DFT results

Crystal; Space group; Theory; Remark; E_f [eV per atom]
WAs; Cmcm, orthorhombic; PBEsol; -; 0.1
Zn3Mg2S4Se; I-4m2; r2SCAN-L; doubtful: it includes the strain energy of another functional's geometry; -1.1